the reaction Ru(CH3C(CH2)CC(CH2)CH3)(dmpd)* → Ru(dmpd)* + CH3C(CH2)CC(CH2)CH3* on Ru(10-11) (dmpd: 2,4-dimethylpentadienyl) was studied in harmonic transition-state theory on r2SCAN+rVV10//rev-vdW-DF2 (remark: the same calculation in rev-vdW-DF2 missed its lab check on barriers), where its log10 of the reverse rate coefficient in s⁻¹ per surface site at 300 °C, for unit coverages of the reacting species equals 0.9.